Simulation summary

crystal; symmetry; case; method; remark; result
(10-10) InAu3Mg4 surface; No. 166; 4.1 Å thick film; HSE06; -; average DOS within approximately ±0.2 eV of the Fermi level 0.385 states/eV per atom
(110) GaCaI3 surface; No. 12; 12.9 Å thick film; HSE06; -; calculated E_gap 3.91 eV
TaRu2Rh; P4/mmm; neutral Rh-on-Ta antisite, 32-atom cell, from the pure elements; r2SCAN; -; E_f 2.05 eV
InSrP; No. 156; thallium on the indium site, substituted fraction x = 1/9; LAK; doubtful: it includes the strain energy of another functional's geometry; ΔE_sub 0.50 eV
(100) Al5P3Sb2 surface; No. 44; 4.1 Å thick film; PBEsol; -; calculated Eg (direct) 1.868 eV
KBaSb; F-43m; (110) surface, 14.4 Å film; MGGAC; -; VBM depth below vacuum 3.25 eV
Mg2V2O7; C2/m; (110) surface, 15.1 Å film; HSE06; -; calculated E_gap 4.42 eV
Zn2IrSr; No. 194; gold on the zinc site, substituted fraction x = 1/16; LDA; doubtful: it includes the strain energy of another functional's geometry; ΔE_sub 0.18 eV
SrPbSe2; P4/mmm; -; PBEsol; -; "direction-averaged hole mass mh (harmonic mean) 0.128 m₀; Voigt–Reuss–Hill shear modulus 27.18 GPa; Hill Young's modulus EH 68.97 GPa; elastic stiffness coefficient c11 86.70 GPa; elastic stiffness coefficient c12 47.14 GPa"
chalcopyrite cadmium tin arsenide; -; molybdenum on the cadmium site, substituted fraction x = 1/8; r2SCAN+rVV10; -; calculated HOMO-LUMO gap 0.000 eV
Ti2As; I4/mmm; (001) surface, 7.0 Å film; LDA; -; electron work function 3.47 eV
TiScLa2O6; No. 14; -; HSE06; -; average volume per atom 12.9 A^3/atom
WTa2ZrC4; No. 12; -; PET-OMat-S (machine-learned potential); -; "Voigt–Reuss–Hill shear modulus 179.8 GPa; Hill Young's modulus EH 449.8 GPa; Poisson's ratio νH in the Hill approximation 0.251; longitudinal sound speed in the polycrystalline material 6.582 km/s; isotropic aggregate VS 3.798 km/s; θD from the mean sound velocity 557.7 K"
CsSrTeF; P4/nmm; -; r2SCAN; -; average volume per atom 31.9 A^3/atom
V2Ti3ZrSi6; No. 6; -; PBEsol; -; average DOS within approximately ±0.4 eV of the Fermi level 0.655 states/eV per atom
PbAu2Y2; -; (100) thin film, approximately 8 Å thick, with Cd on the outermost Au sites; rev-vdW-DF2; -; electron work function 3.71 eV
(110) AlWO4 surface; No. 12; 14.5 Å thick film; HSE03; -; VBM depth below vacuum 6.03 eV
(101) Ru5Hf4Y surface; No. 123; 12.7 Å thick film; N12; doubtful: it includes the strain energy of another functional's geometry; E_surf 2.72 J/m²
Ru6NbTa2Ti3; No. 42; -; r2SCAN; -; average DOS within approximately ±0.4 eV of the Fermi level 1.037 states/eV per atom
(10-10) In3RuY3Ge2 surface; No. 189; 18.8 Å thick film; MS0; -; electron work function 3.18 eV
Ni3Pt4Co3Fe6; No. 65; silver on the cobalt site (next to 8 Fe and 4 Pt), substituted fraction x = 1/6; HSE06; doubtful: the cells may differ in a second way, such as a distortion that only some of them made, so their differences needn't come from the stated change; ΔE_sub 1.13 eV
double perovskite strontium aluminum niobate; -; phosphorus on the oxygen site, substituted fraction x = 1/24; DD-RSH-CAM; -; total spin moment ms of the cell 1 Bohr magnetons
(100) Zn3Be2SSe4 surface; No. 119; 5.7 Å thick film; PBEsol; -; E_surf 0.50 J/m²
VW2GeSi5; I4mm; (110) surface, 4.5 Å film; PET-OMat-S (machine-learned potential); -; E_surf 1.87 J/m²
MnRh6Al5; Cmmm; (010) surface, 6.3 Å film; HSE12s; -; total magnetic moment per atom 0.46 μB per atom
Nb3Ni5Sb5; P1; -; MS-B86bl; -; "calculated width of the largest electronic gap close to EF 0.454 eV; calculated HOMO-LUMO gap 0.454 eV"
Ba2PtAl2; R-3m; (11-20) surface, 4.3 Å film; LDA; doubtful: it includes the strain energy of another functional's geometry; E_surf 0.88 J/m²
potassium tantalate; No. 65; neutral oxygen-site vacancy (site 3 of 3), 30-atom supercell, referenced to the pure elements; r2SCAN; -; E_f 6.66 eV
RhIrLaSb2; No. 129; neutral antimony-site vacancy (5-fold site), cell size N_atoms = 30; PBEsol; -; average DOS within approximately ±0.4 eV of the Fermi level 0.653 states/eV per atom
ZnAg2La; -; (11-20) thin film, slab thickness of about 11 Å, indexed in the ordered cell, Ag atoms nearest the surface replaced with Cu; r2SCAN; -; electron work function 3.37 eV
Bi2Y8Te3S3; No. 12; -; OFR2; doubtful: it includes the strain energy of another functional's geometry; energy of mixing ΔE_mix (reference states: Y4BiTe3 and Y4BiS3, both in space group Cmmm) 64.97 meV atom⁻¹
HgInPd10Se2; No. 139; -; vdW-DF; -; average DOS within approximately ±0.4 eV of the Fermi level 0.360 states/eV per atom